Computed values

MS-PBEl run on hexagonal BaSrAu2Si2 (space group P-6m2), 3/3 SL (remark: doubtful: it includes the strain energy of another functional's geometry) finished: formation enthalpy = -0.61 eV atom⁻¹
MACE-MPA-0 (machine-learned potential) run on tetragonal Zr2PtCo3Ge4 (space group P-4m2) finished: formation enthalpy = -0.51 eV atom⁻¹